Simulation summary

At the LAK on r2SCAN geometries level, an O atom (bonded to 2 Ga; 3.89 Å from the defect) at interstitial H (charge -1; as H on metal; nearest metals Zn at 1.7 Å, In at 1.9 Å, Ga at 3.1 Å, Ga at 3.4 Å and Zn at 3.4 Å) in underdense amorphous InGaZnO₄ of density 5.53 g/cm³ (remark: such values missed their lab check; a learned potential made the glass; usually not the lowest form at this charge) shows a quadrupole coupling C_Q of ¹⁷O of 4.60 MHz.
At the PBEsol ΔSCF on r2SCAN+rVV10 geometries level, an O atom (in CH2O; bonded to C, and to Si of the surface; accepting an H bond from O) of reacted HCHO (turned into CH3O2 (with OH from the slab, on Si)) on α-quartz SiO2(0001) with 9.7 geminal silanols per nm² (coverage 0.70 per nm²) (remark: not checked against measurements; other products may be lower) shows a core-level O 1s binding-energy shift (relative to O bonded to C in gaseous HCHO) of -1.30 eV.